Computed values

Task: estimate the r2SCAN+U result for epidote (Ca2FeAl2Si3O12(OH)).
Answer: energy gain of the lowest magnetic state found (collinear or noncollinear) over the trial's own order 0.0 meV per magnetic atom, energy gain of noncollinear order at fixed geometry 0.0 meV per magnetic atom, stabilisation energy of non-collinear magnetic order with respect to the lowest-energy collinear order 0.0 meV per magnetic atom, energy gain of noncoplanar order over the lowest coplanar or collinear state 0.0 meV per magnetic atom, E_FM − E_min (minimum over collinear and non-collinear orders) 9 meV per magnetic atom and magnetisation with non-collinear order allowed 0.00 T

Task: estimate the r2SCAN+U result for the zinc manganese oxide Zn3Mn5O8 (Pmc2_1).
Answer: energy gain of the lowest magnetic state found (collinear or noncollinear) over the trial's own order 0.0 meV per magnetic atom, energy gain of noncollinear order at fixed geometry 0.0 meV per magnetic atom, stabilisation energy of non-collinear magnetic order with respect to the lowest-energy collinear order 0.0 meV per magnetic atom, energy gain of noncoplanar order over the lowest coplanar or collinear state 0.0 meV per magnetic atom, E_FM − E_min (minimum over collinear and non-collinear orders) 105 meV per magnetic atom and magnetisation with non-collinear order allowed 0.00 T

Task: estimate the r2SCAN+U+rVV10 result for PrCu3ScTc3O12 (P2/c).
Answer: energy gain of the lowest magnetic state found (collinear or noncollinear) over the trial's own order 0.7 meV per magnetic atom, energy gain of noncollinear order at fixed geometry 0.5 meV per magnetic atom, spin-spin angle θ_ij of the nearest noncollinear pair 170 degrees, stabilisation energy of non-collinear magnetic order with respect to the lowest-energy collinear order 0.7 meV per magnetic atom and energy gain of noncoplanar order over the lowest coplanar or collinear state 0.0 meV per magnetic atom

Task: estimate the r²SCAN result for the bismuth manganese oxide BiMn3O6 (P-1).
Answer: energy gain of the lowest magnetic state found (collinear or noncollinear) over the trial's own order 1.9 meV per magnetic atom, energy gain of noncollinear order at fixed geometry 0.0 meV per magnetic atom, stabilisation energy of non-collinear magnetic order with respect to the lowest-energy collinear order 1.9 meV per magnetic atom and E_FM − E_min (minimum over collinear and non-collinear orders) 62 meV per magnetic atom

Q: What does r2SCAN+U give for Cu2O3 (R-3c)?
A: The energy gain of the lowest magnetic state found (collinear or noncollinear) over the trial's own order is 0.0 meV per magnetic atom, the energy gain of noncollinear order at fixed geometry is 0.0 meV per magnetic atom, the stabilisation energy of non-collinear magnetic order with respect to the lowest-energy collinear order is 0.0 meV per magnetic atom, the energy gain of noncoplanar order over the lowest coplanar or collinear state is 0.0 meV per magnetic atom, the E_FM − E_min (minimum over collinear and non-collinear orders) is 99 meV per magnetic atom and the magnetisation with non-collinear order allowed is 0.00 T.

Q: What does r2SCAN+U+rVV10 give for Fe9(OH)27·5H2O (P1)?
A: The energy gain of the lowest magnetic state found (collinear or noncollinear) over the trial's own order is 7.5 meV per magnetic atom, the energy gain of noncollinear order at fixed geometry is 7.0 meV per magnetic atom, the spin-spin angle θ_ij of the nearest noncollinear pair is 121 degrees, the stabilisation energy of non-collinear magnetic order with respect to the lowest-energy collinear order is 7.5 meV per magnetic atom, the energy gain of noncoplanar order over the lowest coplanar or collinear state is 0.0 meV per magnetic atom and the E_FM − E_min (minimum over collinear and non-collinear orders) is 123 meV per magnetic atom.

Task: estimate the r2SCAN+U result for the iron indium rhodium oxide Fe6InRh5O18 (P3).
Answer: energy gain of the lowest magnetic state found (collinear or noncollinear) over the trial's own order 0.0 meV per magnetic atom, energy gain of noncollinear order at fixed geometry 0.0 meV per magnetic atom, stabilisation energy of non-collinear magnetic order with respect to the lowest-energy collinear order 0.0 meV per magnetic atom, energy gain of noncoplanar order over the lowest coplanar or collinear state 0.0 meV per magnetic atom, E_FM − E_min (minimum over collinear and non-collinear orders) 127 meV per magnetic atom and magnetisation with non-collinear order allowed 0.00 T

Task: estimate the r2SCAN+U result for sillenite Bi25FeO40 (P23).
Answer: energy gain of the lowest magnetic state found (collinear or noncollinear) over the trial's own order 0.5 meV per magnetic atom, energy gain of noncollinear order at fixed geometry 0.0 meV per magnetic atom, stabilisation energy of non-collinear magnetic order with respect to the lowest-energy collinear order 0.0 meV per magnetic atom, energy gain of noncoplanar order over the lowest coplanar or collinear state 0.0 meV per magnetic atom, E_FM − E_min (minimum over collinear and non-collinear orders) 0.0 meV per magnetic atom and magnetisation with non-collinear order allowed 0.00 T